Simulation summary

According to r²SCAN, LaCsTe₃O₈ (space group P1̄) has a formation energy of -1.8 eV per atom.
At the r²SCAN level, TaNbSi (space group Fmmm) shows an interband ε2 (0.5 eV) of 70, an interband ε2 (0.75 eV) of 41, an interband ε2 (1 eV) of 29, an interband ε2 (1.25 eV) of 26, an interband ε2 (1.5 eV) of 26 and an interband ε2 (2 eV) of 24.
According to r²SCAN+rVV10, K2CuAsCl6 (space group C2) has an electron mass (at 21° from [101]) of 0.31 m_e, an electron mass (along b) of 0.73 m_e and an electron mass (at 8° from [10−1]) of 0.96 m_e.
According to r²SCAN, Ca5Al5Sn (space group P-6m2) has a wavelength (dip in reflectance) of 650 nm and a reflectance (dip in reflectance) of 53 %.
At the r²SCAN level, Au₅Ag₆Pd (space group Immm) shows an interband ε2 (0.5 eV) of 56, an interband ε2 (0.75 eV) of 44, an interband ε2 (1 eV) of 19, an interband ε2 (1.25 eV) of 9.3, an interband ε2 (1.5 eV) of 5.6 and an interband ε2 (2 eV) of 5.8.
At the r²SCAN+rVV10 level, Au₃RbSe₂ (space group P3̄m1) shows a bulk over shear modulus of 2.41, a longitudinal sound speed of 1.98 km/s, a transverse sound speed of 1.02 km/s, a mean sound speed of 1.15 km/s, a Debye temperature of 113 K and a minimum lattice thermal conductivity of 0.24 W/(m K).
At the r²SCAN level, SnAlNb₆ (space group Amm2) shows a unscreened plasma energy of free electrons of 2.88 eV, a least unscreened plasma energy over polarisations of 2.28 eV, a lowest plasmon of 19.65 eV, a plasmonic quality −ε1/ε2 at 633 nm of 0.00, a sunlight absorbed by an opaque piece of 40 % and a daylight through a 10 nm film of 19 %.
At the r²SCAN level, CsH₅P₂O₆ (space group C2/c) shows a distance to the next valence band of 0.05 eV.
At the r²SCAN level, MnAg₄Y₃S₈ (space group C2/m) shows an other spins edge below the valence band top of 0.07 eV and an other spins edge above the conduction band bottom of 1.38 eV.
According to r²SCAN+rVV10, RbK2OBr (space group P4/mmm) has a field gradient Vzz (Rb) of -18.6 ×10²¹ V/m², a field gradient's asymmetry (Rb) of 0.00, a quadrupole coupling size (Rb) of 60.0 MHz, a highest NQR line (Rb) of 30.0 MHz, a field gradient Vzz (K) of -10.0 ×10²¹ V/m² and a field gradient's asymmetry (K) of 0.03.
According to r²SCAN+rVV10, MnAcCsSe₃ (space group Cmcm) has a field gradient Vzz (Cs) of -1.64 ×10²¹ V/m², a field gradient's asymmetry (Cs) of 0.84, a quadrupole coupling size (Cs) of 0.136 MHz, a highest NQR line (Cs) of 0.027 MHz, a field gradient Vzz (Mn) of -4.20 ×10²¹ V/m² and a field gradient's asymmetry (Mn) of 0.27.
According to HSE06, PdNb₂Se₆ (space group C2/m) has a calculated band gap of 0.0 eV.